Compound	Symmetry	Case	Functional	Seebeck coefficient at 900 K (doping 1e+18 per cm³) [μV/K]	Seebeck coefficient at 900 K (doping 1e+19 per cm³) [μV/K]	Seebeck coefficient at 900 K (doping 1e+20 per cm³) [μV/K]
Sr$_2$Sb$_2$O$_7$	Imma, No. 74	conduction electrons	r²SCAN + SOC	-498	-302	-129